First-principles data

According to DFT-r2SCAN, the (44-81) twin interface in TaN (WC type) (remark: not checked against measurements; a lower structure may exist) has a separation work with plain, relaxed crystal surfaces as the final state of 4.12 J/m^2.